DFT results

According to HSE06 on r²SCAN geometries, O-substituted AlP (F-43m, P-site dopant fraction 6.25%, dopant concentration 1.5×10²¹ cm⁻³) (periodic array of neutral dopants, at the undoped r2SCAN lattice, site symmetry 3m, no spin-orbit coupling) (remark: not checked against measurements) has a share of the conduction band edge on O of 1.8 % and a spin splitting of the conduction band edge (minority minus majority) of -0.151 eV.